DFT results

| Crystal | Space group | Case | lab value | Method | Remark | Result |
|---|---|---|---|---|---|---|
| 1T-titanium disulfide | - | - | - | GFN1-xTB (tight binding) | doubtful: it relaxed to a cell whose proportions differ from the given one's by over 8% | density of states N(E) averaged over approximately EF ± 0.2 eV 1.670 states/eV per atom; ⟨vF⟩ 0.512 10⁵ m/s |
| GaMo3C2 | No. 194 | - | - | LDA (VWN) | - | density of states N(E) averaged over approximately EF ± 0.4 eV 0.673 states/eV per atom |
| calcium pyroniobate | No. 12 | (001) plane strained biaxially by +1% | unstrained Ca2Nb2O7 (P21): density = 4.39 g/cm³ | r²SCAN | - | a-axis lattice constant 6.868 Å; b 9.761 Å; cell parameter along the c axis 5.417 Å; ρ 3.525 g/cm3; average nearest-neighbor distance 1.941 Å; minimum distance from O to its nearest neighbors 1.834 Å |
| FePd3Co2 | No. 25 | -1.5% uniaxial deformation along [001] | - | PBEsol | - | mean atomic volume 12.9 Å³ per atom |
| Pt5Mn | P4/mmm | - | - | PET-OMat-S (machine-learned potential) | not the ground state | elastic modulus C44 78.06 GPa; ν_VRH 0.347; polycrystalline longitudinal sound velocity 3.716 km/s; transverse sound velocity vt of the polycrystalline aggregate 1.800 km/s; elastic Debye temperature θD 242.7 K |
| Ni5IrTaTi | No. 25 | (010) plane strained biaxially by -1% | - | PBEsol | - | mean atomic volume 12.0 Å³ per atom |
| Sn2Fe3 | No. 166 | +1% uniaxial deformation along [0001] | - | PBEsol | - | calculated band gap 0.00 eV |
| Fe3Ce2LaGe9 | No. 42 | - | - | r²SCAN | - | longest Ge bond length in the first coordination shell 2.334 Å |
| K2N2Cl | No. 12 | - | - | r²SCAN | - | a-axis lattice constant 7.489 Å; b 4.228 Å; cell parameter along the c axis 8.015 Å; ρ 2.010 g/cm3; average nearest-neighbor distance 2.186 Å; conventional unit cell angle β 112.7 ° |
| TlZr5 | No. 65 | - | - | r²SCAN | - | mean atomic volume 22.9 Å³ per atom |
| MnFe7 | No. 47 | - | - | OFR2 | - | density of states N(E) averaged over approximately EF ± 0.2 eV 1.216 states/eV per atom; DOS spin polarization near EF 19.77 %; largest local spin magnetic moment μ_spin 2.442 μ_B |
| FeTa7 | No. 229 | - | - | PBEsol | without LO-TO splitting | maximum zone-center phonon frequency (no LO-TO splitting) 189 cm⁻¹ |